Calculated properties

rev-vdW-DF2 with spin-orbit coupling run on 4-layer stack of WSi2N4 in AbBcBbA CaAbAaC AbBcBbA BcCaCcB stacking, site order: bottom to top, uppercase = anion (remark: not checked against measurements) finished: layer 1 contribution to the CBM (layers counted from the bottom) = 0.00 %, layer 2 contribution to the CBM (layers counted from the bottom) = 0.00 %, layer 3 contribution to the CBM (layers counted from the bottom) = 0.00 %, layer 4 contribution to the CBM (layers counted from the bottom) = 100 %